DFT results

With r2SCAN, we obtain for monoclinic AlAu$_6$Ag$_3$ [P2$_1$/m, no. 11] a calculated band gap of 0.0 eV.

With r2SCAN, we obtain for orthorhombic Mo$_2$B$_3$ [Cmcm, no. 63] an energy of formation of -0.4 eV per atom.

Calculations on AgCu2TeSe [P21/m] with r2SCAN yield a plasma frequency of 3.11 eV, a rms Fermi velocity of 4.35 ×10⁵ m/s, a resistivity times mean free path of 24.0 ×10⁻¹⁶ Ω m², a lowest plasma frequency of 1.43 eV, a highest plasma frequency of 3.70 eV and a resistivity times mean free path along best axis of 15.8 ×10⁻¹⁶ Ω m².

With r2SCAN+rVV10, we obtain for InIrSe3 [C2] a mean Bader charge (In) of 1.13 e, a mean Bader charge (Ir) of 0.29 e and a mean Bader charge (Se) of -0.47 e.

With r2SCAN, we obtain for tetragonal Ga$_{16}$Ir$_3$Y$_4$ [P4/mmm, no. 123] an absorption of a small sphere in water (400 to 700 nm) of 11 μm²/μm³ and an absorption of a small sphere in water (700 to 1350 nm) of 3.1 μm²/μm³.

Calculations on trigonal TiGdSbO$_6$ [P312, no. 149] with r2SCAN yield a sizes of spin moments (with spin-orbit coupling, Gd) of 6.85 μB and a net spin moment (with spin-orbit coupling) of 6.97 μB per formula unit.

With r2SCAN, we obtain for hexagonal Co$_3$FeMo$_2$ [P6$_3$/mmc, no. 194] a states at the Fermi level per eV per atom of its element (Mo 4d) of 1.11, a states at the Fermi level per eV per atom of its element (Fe 3d) of 0.50 and a states at the Fermi level per eV per atom of its element (Co 3d) of 1.02.

Calculations on monoclinic ZrCaRb$_2$Se$_4$ [P2/m, no. 10] with r2SCAN+rVV10 yield an electron mass (along b) of 0.28 m_e, an electron mass (along [101]) of 1.2 m_e and an electron mass (at 7° from [10−1]) of 6.3 m_e.

Calculations on tetragonal Co$_2$LaB$_2$C [I4/mmm, no. 139] with r2SCAN yield an interband ε2 (3 eV) of 9.5 and an interband ε2 (5 eV) of 6.5.

With r2SCAN, we obtain for orthorhombic ZrCoCe$_2$S$_5$ [Cmc2$_1$, no. 36] a nearest neighbours (Co–S) of 2.26 Å, a nearest neighbours (Zr–S) of 2.48 Å and a nearest neighbours (Ce–S) of 2.87 Å.

With r2SCAN, we obtain for rhombohedral TaInF$_6$ [R-3m, no. 166] a distance to the next valence band of 2.97 eV.

Calculations on trigonal WScAcO$_6$ [P-31c, no. 163] with r2SCAN yield an energy of formation of -3.3 eV per atom.

With r2SCAN, we obtain for triclinic In$_3$Ru$_2$La$_2$ [P-1, no. 2] an interband ε2 (0.5 eV) of 30, an interband ε2 (0.75 eV) of 29, an interband ε2 (1 eV) of 27, an interband ε2 (1.25 eV) of 23, an interband ε2 (1.5 eV) of 24 and an interband ε2 (2 eV) of 24.

With r2SCAN+rVV10, we obtain for monoclinic Cr$_2$K$_3$P$_3$S$_{12}$ [P2$_1$/c, no. 14] a mean field temperature of 44 K, a Curie Weiss temperature of 21 K, a magnon bandwidth of 13 meV and a fastest magnon speed of 2.5 km/s.

Calculations on Ra2PmSbO6 [Fm-3m] with r2SCAN yield a mean electron mass of 0.35 electron masses.

Calculations on Ba2AlCrTe5 [Cmc21] with r2SCAN+rVV10 yield a largest spin moment within a sphere of 3.28 μB and a best other order less best altermagnet of -2.5 meV per magnetic atom.